Computed values

formula	space group	functional	magnetocrystalline anisotropy constant K (r2SCAN) [MJ/m³]	E<sub>MAE</sub>/magnetic atom (r2SCAN) [meV]	orbital magnetic moment of the most magnetic atom (r2SCAN) [μ_B]
Fe3Ni4Zn	P4/mmm	r2SCAN with spin-orbit coupling in second variation	-0.44	-0.036	0.048